We ran HSE06@PBE on a 2D slab of antimony selenide (Sb₂Se₃) and found that its electron affinity is 4.1 eV. When a sheet of PbSe (+2.4% biaxial strain in its plane) is calculated with PBEsol, the electron affinity is 3.4 eV. We ran PBEsol on a 2D slab of SbInSe₂Te (+2% biaxial strain in its plane) and found that its electron affinity is 5.2 eV. We ran PBEsol on a 2D slab of titanium platinum selenide TiPtSe₄ (on the lattice of SnPtSe4) and found that its electron affinity is 5.4 eV. When a 2D slab of magnesium tin oxide MgSn₃O₄ is calculated with r²SCAN (remark: doubtful), the electron affinity is 2.6 eV. We ran PBEsol on a 2D slab of HgPSeS₂ (on the lattice of HgSbSeS2) and found that its electron affinity is 4.4 eV. When a sheet of WSeTe is calculated with PBE (remark: doubtful), the electron affinity is 3.2 eV. We ran HSE06@PBE on a 2D slab of GeSb₂S₂Te₂ (-0.8% biaxial strain in its plane) (remark: doubtful) and found that its electron affinity is 5.2 eV.